β-Si3N4, defect pair of interstitial hydrogen and a missing nitrogen atom, N site surrounded by 3 Si atoms averaging 1.74 Å away, m_tot(q = 0) = 0 μB, m_tot(q = -1) = 1 μB, q = 0 not in its ground-state configuration | DFT (r2SCAN) (remark: one charge is never the lowest (negative U)) | configuration-coordinate difference ΔQ between the q = 0 and q = -1 equilibrium geometries 2.60 amu^½ Å | maximum atomic displacement between charge states 0 and -1 0.58 Å
amorphous-phase Ga2O3, Ga atom (bonded to 4 O; 3.01 Å from the defect) at an O vacancy holding two H (charge +2; as one H on metal and a hydroxyl; the missing O was bonded to 3 Ga; nearest metals Ga at 1.8 Å, Ga at 1.9 Å, Ga at 2.3 Å, Ga at 3.0 Å and Ga at 3.7 Å) | LAK on r2SCAN geometries (remark: such values missed their lab check; a learned potential made the glass) | ⁷¹Ga quadrupole coupling constant (C_Q) 14.8 MHz
ZrO2:Ti (Pca2₁, Ti on 12.5% of cation sites), (111) layer under equibiaxial strain of 0%, one Zr28Ti4O64 special quasi-random cell, domain-wall-free switching through Pbcm with oxygen displaced across the cation layers | DFT (r2SCAN) (remark: not checked against measurements) | energy barrier to polarisation reversal, ΔEb 121.8 meV per formula unit | relative energy of the reversed state (initial state = 0, dopants not redistributed) 0.4 meV per formula unit | spontaneous polarization Ps (half the switched charge along c) 76.7 μC cm⁻²
bare WC(0001), ending in W, ordered monolayer of the carboxylic acid C9H18O2 (R-COOH → RCOO* + ½ H2, R = octyl), packing density 3.9 molecules/nm², 2 per supercell | BEEF-vdW on rev-vdW-DF2 geometries (remark: not checked against measurements; a carboxylate has bent over, and binds through its carbon too) | average reaction energy per adsorbate (uncoated surface and gas as reference, negative = favourable) -1.93 eV
Al2O3/Al0.25Ga0.75N(0001), N atom (bonded to 1 Al at 1.90 Å and 3 Ga at 1.96 to 1.97 Å; 3.5 Å from the defect's centre; 3.5 Å into the Al0.25Ga0.75N from the interface at the N face (000-1) of Al0.25Ga0.75N) at an N dangling bond (backed by three Ga) with S in place of the N (charge 0; 0.5 Å into the Al0.25Ga0.75N from the interface at the N face (000-1) of Al0.25Ga0.75N) in a stack | r2SCAN ΔSCF on HSE06 geometries (remark: atoms' shifts narrowly missed their lab check; one small model of the interface; the glass has partly ordered) | N 1s chemical shift relative to the same atom in the absence of the defect 0.09 eV
non-crystalline In-Ga oxide of metal composition In:Ga = 3:1, O atom (bonded to 3 In; to 4 In without the defect; 2.81 Å from the defect) at an O vacancy holding one H (charge -1; as H on metal; the missing O was bonded to 4 In; nearest metals In at 2.0 Å, In at 2.3 Å, In at 2.3 Å, In at 2.3 Å and In at 3.6 Å) | HSE06 on r2SCAN geometries (remark: such values missed their lab check; a learned potential made the glass; it may ionize in a larger cell; metals trap two of the electrons, and in HSE06 such forms are almost never as stable as charge +1) | oxygen-17 quadrupolar coupling C_Q 3.22 MHz
wurtzite AlN (P6_3mc, #186), selenium atom occupying a nitrogen lattice site, q = +1 | HSE06 (partly with r2SCAN force constants) + T-matrix (remark: not checked against measurements; the defect's scattering is probably a little low; a charged defect's resonance can depend on the cell's size) | ν_res, lowest resonant scattering frequency of phonons, sharp or broad, from phase shifts 3.9 THz
O interstitial near the amorphous Al2O3/bixbyite In2O3(001) interface, 0.0 Å into the amorphous Al2O3 from interface 2, bonded to 1 Al + 1 In + 1 O at charge +2, bonded to 4 In at charge -2 | HISS (remark: one site in one model; one charge is only metastable; the defect moves or rebonds away from this site; its depth differs with its charge; the same calculation in HSE06 missed its lab check) | ε(0/-1) − E_VBM of bixbyite In2O3 3.71 eV
4H-SiC(0001):H (1 ML H on the top Si layer) after substitution of 9.2 H nm⁻² by Br, reaction H(surface) + HBr(g) → Br(surface) + H2(g), lateral cell area of 0.98 nm² | RPBE//r2SCAN+rVV10 (remark: r2SCAN+rVV10 missed its lab check on metals; a rebuilt layer, which a real surface needn't reach; on the hexagonally stacked one of this polytype's two terraces) | ΔEr averaged over coverage from 0 to this value 0.18 eV | mean ΔE_rxn from 6.1 nm⁻² up to this coverage 1.13 eV
a-In–Ga–Zn–O with cation ratio In:Ga:Zn = 4:1:1, Ga atom (bonded to 5 O at 1.91 to 1.99 Å), quenched sample no. 5, free of defects | LAK on r2SCAN geometries (remark: such values missed their lab check; a learned potential made the glass) | ⁷¹Ga quadrupole coupling constant (C_Q) 9.8 MHz
bare alpha-Al2O3 (0001), O atom (bonded to C and Ti) of intact adsorbed Ti(OiPr)4, coverage 0.73 × 10¹⁴ cm⁻² | PBEsol ΔSCF on r2SCAN+rVV10 geometries (remark: not checked against measurements) | O 1s core-level shift (CLS) vs. O bonded to C and Ti in gas-phase Ti(OiPr)4 -0.08 eV
the aqueous cleavage of the Si-N bond of Si(OPO(OH)2)(OH)2-NHSiH3 (a cluster model of nitride in phosphoric acid) by two HF, 3 further explicit waters, etchant at 1 mol/L, its parts already together, associative path | ωB97M-V/SMD//B3LYP-D4 (remark: this method missed its lab check) | G_rel of the reactant complex (RC) at 25 °C, with the infinitely separated reactants set to zero -5.1 kJ/mol | G(TS1) − G(separated reactants) for Si–F formation at 25 °C 24.2 kJ/mol | relative Gibbs energy of intermediate 1 (adduct, 25 °C, separated reactants = 0) -3.5 kJ/mol | ΔG of TS2 vs. separated reactants (H transfer, 25 °C) 2.0 kJ/mol | ΔG of the second intermediate vs. separated reactants (adduct, 25 °C) -44.6 kJ/mol | ΔG(separated reactants → Si-N cleavage TS3) at 25 °C -25.4 kJ/mol